Calculated properties

r2SCAN with hybrid band edges predicts that the GaN/a-Sc0.8Nb0.2O1.7 interface (remark: a learned potential made the glass) has a hole barrier of 1.03 eV.